Sc3In2Se6 (space group C2/m, No. 12), (010) surface plane, 5.8 Å film / LDA / D(E) averaged from about 0.2 eV below to about 0.2 eV above EF 0.733 states/eV per atom
ZrAu2Al (space group P63/mmc), (10-10) surface, 11.5 Å film / PBEsol / D(E) averaged from about 0.2 eV below to about 0.2 eV above EF 0.559 states/eV per atom
BaCuCrAs2 (space group I-4m2, No. 119), (100) surface plane, 8.1 Å film / HSE06 / D(E) averaged from about 0.2 eV below to about 0.2 eV above EF 0.196 states/eV per atom / spin polarisation near the Fermi level 99.13 % / highest spin magnetic moment among all atomic sites 3.377 Bohr magnetons
Ti2PdCu2Zn2 (space group R-3m, No. 166) / HISS / D(E) averaged from about 0.2 eV below to about 0.2 eV above EF 0.287 states/eV per atom / spin polarisation near the Fermi level -11.08 % / highest spin magnetic moment among all atomic sites 0.553 Bohr magnetons
Sc4Ru3Ga (space group R-3m, No. 166), (10-10) surface plane, 3.9 Å film / r²SCAN / D(E) averaged from about 0.2 eV below to about 0.2 eV above EF 0.648 states/eV per atom
ZrCuSn (space group P63mc), (11-20) surface, 6.6 Å film / HSE06 / D(E) averaged from about 0.2 eV below to about 0.2 eV above EF 0.620 states/eV per atom
SrCa2MgAu4 (space group R-3m), (10-10) surface, 4.3 Å film / r2SCAN+D3(BJ)-ATM / D(E) averaged from about 0.2 eV below to about 0.2 eV above EF 0.514 states/eV per atom
Ti3In2, (10-11) film, about 8 Å thick ({411} on the underlying cubic axes), with Al for the outermost In / HSE06 / D(E) averaged from about 0.2 eV below to about 0.2 eV above EF 0.441 states/eV per atom / spin polarisation near the Fermi level -23.82 % / highest spin magnetic moment among all atomic sites 1.286 Bohr magnetons
Ti2Te (space group C2/m, No. 12), (100) surface plane, 14.1 Å film / r²SCAN / D(E) averaged from about 0.2 eV below to about 0.2 eV above EF 0.891 states/eV per atom
CaMg2Y3 (space group P4/mmm, No. 123), (110) surface plane, 10.6 Å film / PBEsol / D(E) averaged from about 0.2 eV below to about 0.2 eV above EF 1.478 states/eV per atom
Sr2PtIn6 (space group P-3m1), (10-10) surface, 5.7 Å film / HSE06 (remark: doubtful) / D(E) averaged from about 0.2 eV below to about 0.2 eV above EF 0.372 states/eV per atom
Ni7Al3 (space group C2/m), (010) surface, 5.4 Å film / HSE06 / D(E) averaged from about 0.2 eV below to about 0.2 eV above EF 0.448 states/eV per atom
Sc2In3 (space group P4/m, No. 83), (100) surface plane, 3.5 Å film / r²SCAN (remark: doubtful) / D(E) averaged from about 0.2 eV below to about 0.2 eV above EF 0.963 states/eV per atom
AgAl3 (space group P4/nmm, No. 129), (110) surface plane, 8.1 Å film / PBEsol / D(E) averaged from about 0.2 eV below to about 0.2 eV above EF 0.452 states/eV per atom
Sc3IrGa5 (space group P-62m, No. 189), (10-10) surface plane, 22.8 Å film / HSE06 / D(E) averaged from about 0.2 eV below to about 0.2 eV above EF 0.324 states/eV per atom
Zr2Sn (space group Pnma, No. 62), (100) surface plane, 5.9 Å film / HISS / D(E) averaged from about 0.2 eV below to about 0.2 eV above EF 0.755 states/eV per atom